DFT results

## rhombohedral TiHfPb2O6 (R3m, rhombohedral)
PBE results
energy relative to the P4mm phase: 11.99 meV atom⁻¹
directional harmonic mean hole mass ⟨1/m_h*⟩⁻¹: 0.668 m₀

## cubic ScBiO3 (Pm-3m, cubic)
LDA results
remark: doubtful: it includes the strain energy of another functional's geometry
energy relative to the P4mm phase: 227.3 meV atom⁻¹

## cubic TiSrO3 (Pm-3m, cubic), started as Pmmm
HSE06 results
remark: doubtful: it includes the strain energy of another functional's geometry
energy relative to the P4mm phase: 0.02 meV atom⁻¹

## cubic TiBaO3
PBE results
energy relative to the P4mm phase: 10.11 meV atom⁻¹

## cubic PbTiO3 (Pm-3m), started as Pmmm
PBE results
energy relative to the P4mm phase: 38.54 meV atom⁻¹

## cubic perovskite HfSrO3
PBE results
remark: doubtful: it includes the strain energy of another functional's geometry
energy relative to the P4mm phase: 0.37 meV atom⁻¹

## L10 FeNi (P4/mmm, tetragonal)
PBEsol results
remark: doubtful: it includes the strain energy of another functional's geometry
energy relative to the P4mm phase: -33.27 meV atom⁻¹